Simulation summary

SrCaSbF2 (space group I4mm) | r2SCAN | formation energy per atom: -2.98 eV per atom
ordered NiSb0.75As0.25 (space group P-6m2) | r2SCAN | formation energy per atom: -0.24 eV per atom
zinc selenate (ZnSeO4) (space group Pnma) | r2SCAN | formation energy per atom: -1.03 eV per atom [measured: ZnSeO4 (phase not stated): formation enthalpy = -664.73 kJ/mol (298.15 K, solution calorimetry)]
I4 Np1 O12 (space group P4_2/n) | r2SCAN+rVV10 | formation energy per atom: -0.93 eV per atom
Fe4PdAl5 (space group P4/mmm) | r2SCAN | formation energy per atom: -0.34 eV per atom
Ag1 Cl6 Ni2 (space group P-31m) | r2SCAN+U | formation energy per atom: -0.81 eV per atom
C18H16ClN2OP (space group P-1) | r2SCAN+rVV10 | formation energy per atom: -0.09 eV per atom
Pt5 Rh2 (space group C2/m) | r2SCAN | formation energy per atom: -0.02 eV per atom